Calculated properties

* monoclinic C₁₃H₁₇BrO₅S (P2₁): r2SCAN+rVV10 electron effective mass 8.80 electron masses
* monoclinic V₃O₄F₂ (P2₁): r2SCAN+U electron effective mass 11.00 electron masses
* NH4HF2 (Pmna): r2SCAN+rVV10 electron effective mass 0.56 electron masses
* SrAlSb2 (C2/c): r2SCAN+rVV10 electron effective mass 0.36 electron masses
* La2CrO2Se2 (P-1): r²SCAN electron effective mass 1.50 electron masses
* Rb2Ag2ZrSe2S2 (C2): r2SCAN+rVV10 electron effective mass 0.42 electron masses
* triclinic KIBr₆ (P1): r2SCAN+rVV10 electron effective mass 1.20 electron masses
* rhombohedral La₆MoO₁₂ (R3̄): r²SCAN electron effective mass 15.00 electron masses
* monoclinic Ni(H₂PO₂)₂·6H₂O (C2/c): r2SCAN+rVV10 electron effective mass 3.70 electron masses
* monoclinic zirconia (C2/m): r²SCAN electron effective mass 1.50 electron masses
* C6H16Ag2Cl4N2 (P21/c): r2SCAN+rVV10 electron effective mass 0.90 electron masses
* triclinic C₈H₁₅FN₆O₄S (P1̄): r2SCAN+rVV10 electron effective mass 5.90 electron masses